When tetragonal Ti7Sb (I4/mmm, tetragonal) is calculated with PET-MAD-S 1.6 (machine-learned potential), the K0 is 100 GPa.
When trigonal TaPtSe2Te2 (P-3m1, trigonal) is calculated with r2SCAN+rVV10, the K0 is 40 GPa.
When orthorhombic Ca4SeTe3 (Cmmm, orthorhombic) is calculated with DFT-LDA, the K0 is 48 GPa.
When CaMnAs (P4/nmm) (at 4.5 GPa) is calculated with PET-OMat-S (machine-learned potential), the K0 is 87 GPa.
When monoclinic Lu6Se5 (C2/m, monoclinic) (at the lattice parameters of Sc6Se5) is calculated with GGA-PBEsol, the K0 is 119 GPa.
We ran PET-OMAD-S (machine-learned potential) on tetragonal Nb2In (I4/mmm, tetragonal) and found that its K0 is 134 GPa.
When orthorhombic Hf3Ta5N8 (Amm2, orthorhombic) is calculated with GGA-PBEsol, the K0 is 328 GPa.
We ran r²SCAN on orthorhombic HfMnCoPt (Pmmm, orthorhombic) (remark: doubtful: it relaxed to a cell whose proportions differ from the given one's by over 8%) and found that its K0 is 161 GPa.
When trigonal CsK5P2 (P3m1, trigonal) is calculated with GGA-PBEsol, the K0 is 15 GPa.
We ran r²SCAN on BaLa5Se8 (I-4) and found that its K0 is 61 GPa.
When cubic Cs2TlCrF6 (Fm-3m, cubic) is calculated with GGA-PBEsol, the K0 is 41 GPa.
We ran EAM (force field) on monoclinic Ag8Cu (C2/m, monoclinic) and found that its K0 is 109 GPa.